Calculated properties

With r2SCAN on r2SCAN+rVV10 geometries, we obtain for a freestanding ZrO2 membrane with (-111) faces and 6 cation layers, derived from the monoclinic P21/c polymorph (strontium doping in the second cation plane, 1 Sr in place of Zr plus 1 O vacancy per 44 Å², bare surfaces) (remark: the same calculation in r2SCAN+rVV10 missed its lab check; includes a move of the O vacancy to the surface) a Sr dopant segregation energy from the center of the film (negative favors segregation) of -0.726 eV per Sr.